Calculated properties

According to PBEsol on HSE06 geometries, an As–B defect pair (As_Si–B_C) in 4H-SiC (4H polytype, charge +1, spin 1/2, on the quasi-cubic site of C and the quasi-cubic site of Si, about C1 symmetry, nucleus: Si with 4 C at 1.88 to 1.90 Å, 4.75 Å from the atom with the most spin) (remark: probably depends on the cell's size) has a net unpaired spin inside the atomic Voronoi polyhedron of 0.011 electrons.